Computed values

With MACE-MPA-0 (machine-learned potential), we obtain for NiCoRu2 (R-3m) a shear modulus (VRH average) of 128.3 GPa, a Young's modulus E in the Hill approximation of 327.5 GPa, an elastic tensor component C11 of 454.8 GPa, an elastic tensor component C12 of 185.5 GPa, an elastic tensor component C13 of 128.3 GPa and an elastic tensor component C33 of 408.5 GPa. Calculations on InLa5Se4 (I4/m) with PET-OMat-S (machine-learned potential) yield a shear modulus (VRH average) of 26.71 GPa, a Young's modulus E in the Hill approximation of 69.13 GPa, an elastic tensor component C11 of 121.1 GPa, an elastic tensor component C12 of 32.13 GPa, an elastic tensor component C13 of 15.53 GPa and an elastic tensor component C33 of 135.3 GPa. Calculations on AgAuHf (P4/nmm) with PET-OMAD-S (machine-learned potential) yield a shear modulus (VRH average) of 48.16 GPa, a Young's modulus E in the Hill approximation of 128.8 GPa, an elastic tensor component C11 of 166.6 GPa, an elastic tensor component C12 of 132.3 GPa, an elastic tensor component C13 of 102.7 GPa and an elastic tensor component C33 of 180.6 GPa. With SevenNet-l3i5 (machine-learned potential), we obtain for Al4Co3 (R3m) a shear modulus (VRH average) of 42.21 GPa, a Young's modulus E in the Hill approximation of 115.4 GPa, an elastic tensor component C11 of 202.4 GPa, an elastic tensor component C12 of 122.2 GPa, an elastic tensor component C13 of 105.3 GPa and an elastic tensor component C33 of 230.6 GPa. Calculations on BiSn2Cd2Sb3 (C2) with PET-MAD-S 1.6 (machine-learned potential) yield a shear modulus (VRH average) of 17.94 GPa, a Young's modulus E in the Hill approximation of 46.88 GPa, a largest normal-mode wavenumber at the simulation cell's Brillouin-zone center of 178.5 cm^-1, a mixing energy relative to CdSnBi2 and CdSnSb2 in the I-42d structure of 1.692 meV/atom, a Poisson's ratio (Voigt–Reuss–Hill average) of 0.307 and a polycrystalline longitudinal sound velocity of 3.266 km s⁻¹. With PET-OMat-S (machine-learned potential), we obtain for CoNbHfGe2 (C2/m) a shear modulus (VRH average) of 69.31 GPa, a Young's modulus E in the Hill approximation of 182.3 GPa, a largest normal-mode wavenumber at the simulation cell's Brillouin-zone center of 322.8 cm^-1, a Poisson's ratio (Voigt–Reuss–Hill average) of 0.315, a polycrystalline longitudinal sound velocity of 5.097 km s⁻¹ and a polycrystalline shear wave velocity of 2.647 km s⁻¹. Calculations on CoTeO3 (Pnma) with hybrid DFT (HSE06) (remark: not the ground state) yield a shear modulus (VRH average) of 53.08 GPa, a Young's modulus E in the Hill approximation of 133.8 GPa, a maximum spin magnetic moment on a single atom of 2.710 μ_B, a Poisson's ratio (Voigt–Reuss–Hill average) of 0.261, a polycrystalline longitudinal sound velocity of 5.049 km s⁻¹ and a polycrystalline shear wave velocity of 2.873 km s⁻¹. Calculations on Mo6SbAs (Pm-3) with SevenNet-0 (machine-learned potential) yield a shear modulus (VRH average) of 65.50 GPa, a Young's modulus E in the Hill approximation of 178.2 GPa, a largest normal-mode wavenumber at the simulation cell's Brillouin-zone center of 227.8 cm^-1, a mixing energy relative to Mo3As and Mo3Sb in the Pm-3n structure of -0.236 meV/atom, a Poisson's ratio (Voigt–Reuss–Hill average) of 0.360 and a polycrystalline longitudinal sound velocity of 5.461 km s⁻¹. Calculations on Ni2Co5Fe (I4/mmm) with MACE-MPA-0 (machine-learned potential) yield a shear modulus (VRH average) of 88.14 GPa, a Young's modulus E in the Hill approximation of 228.2 GPa, an elastic tensor component C11 of 252.8 GPa, an elastic tensor component C12 of 166.1 GPa, an elastic tensor component C13 of 144.5 GPa and an elastic tensor component C33 of 252.4 GPa. Calculations on PdLaAs (Cmcm) with SevenNet-0 (machine-learned potential) yield a shear modulus (VRH average) of 23.04 GPa, a Young's modulus E in the Hill approximation of 63.59 GPa, an elastic tensor component C11 of 143.1 GPa, an elastic tensor component C12 of 102.7 GPa, an elastic tensor component C13 of 60.08 GPa and an elastic tensor component C33 of 97.76 GPa. Calculations on Ba2SH2 (P-3m1) with DFT (PBEsol) yield a shear modulus (VRH average) of 20.17 GPa, a Young's modulus E in the Hill approximation of 51.27 GPa, an elastic tensor component C11 of 62.84 GPa, an elastic tensor component C12 of 21.99 GPa, an elastic tensor component C13 of 25.85 GPa and an elastic tensor component C33 of 62.66 GPa. Calculations on K2CuAgHf2S6 (Amm2) with PET-OMat-S (machine-learned potential) yield a shear modulus (VRH average) of 21.62 GPa, a Young's modulus E in the Hill approximation of 54.41 GPa, a largest normal-mode wavenumber at the simulation cell's Brillouin-zone center of 328.8 cm^-1, a Poisson's ratio (Voigt–Reuss–Hill average) of 0.258, a polycrystalline longitudinal sound velocity of 3.674 km s⁻¹ and a polycrystalline shear wave velocity of 2.097 km s⁻¹.